At the r2SCAN level, K₃Na(BO₃)₂ (space group P3̄m1) shows a formation energy from the elements of -2.02 eV atom⁻¹.
At the r2SCAN level, La₂RuIrB₂N₂ (space group P4̄m2) shows a formation energy from the elements of -1.13 eV atom⁻¹.